DFT results

Compound	Symmetry	System	Theory	Remark	Result
ScGeNbO6	P42nm	-	HSE06 hybrid DFT	-	ΔH_f -2.65 eV atom⁻¹
P4N6O	Pnnm	point defect Sb_{P} (next to 4 N), 1 of 16 replaced	HSE06 hybrid DFT	-	ΔE_sub 4.58 eV
manganese platinum selenide (MnPtSe4)	C2/m	two-dimensional crystal, 1-layer-thick film	rVV10	not the ground state	ionization potential (IP) 5.43 eV
V-Mo compound V3Mo	Fm-3m	neutral point defect Vac_{V} (next to 8 V), 32-site supercell	r2SCAN+D3(BJ)+SOC	-	density of states within about 0.4 eV of the Fermi energy 1.276 states/eV per atom
magnesium lanthanum iron oxide (MgLa2FeO6)	R-3	neutral point defect Fe_{Mg}, 40-site supercell	DFT (PBEsol)	-	density of states within about 0.4 eV of the Fermi energy 0.374 states/eV per atom; electron spin polarization in an energy window around E_F -92.73 %; net spin magnetisation per cell 12 μ_B; largest atomic spin magnetic moment 3.304 μ_B
ordered Sn0.2Ge0.8S0.2Se0.8	R3m	-	HSE06 hybrid DFT	-	calculated largest energy gap near the Fermi level 0.634 eV; calculated energy gap between occupied and unoccupied states 0.634 eV
NaNb3O8 (sodium triniobate)	Pmmn	-	HSE06 hybrid DFT	-	calculated largest energy gap near the Fermi level 4.142 eV; calculated energy gap between occupied and unoccupied states 4.142 eV
Ba-Pt-In-Sn compound Ba2Pt4InSn	P-3m1	(10-10) slab, film thickness 4.0 Å	HSE12	-	density of states within about 0.2 eV of the Fermi energy 0.439 states/eV per atom
Sr-Mg-Ag compound Sr6MgAg	-	film, in (100) orientation,, approximately 9 Å in thickness, {110}-oriented in the parent tetragonal frame, indium in place of the outermost magnesium	DFT (PBEsol)	-	mean distance to the closest neighbouring atom 3.543 angstrom; thickness between the outermost atoms 5.878 angstrom; nearest-neighbour separation between a substitutional atom and the host film 3.402 angstrom
Au12InSb3	Fmm2	-	HSE03	doubtful: it includes the strain energy of another functional's geometry	alloy formation enthalpy from the Pmmn parent compounds Au3In and Au3Sb -5.445 meV/atom
KTlI2	R-3m	(11-20) surface, 9.8 Å film	r2SCAN+SOC	doubtful: it includes the strain energy of another functional's geometry	surface energy 0.17 J m⁻²
RuSeTe	P213	neutral Te vacancy, 24-atom cell, from the pure elements	HSE06 hybrid DFT	doubtful: it includes the strain energy of another functional's geometry	ΔE_f 4.24 eV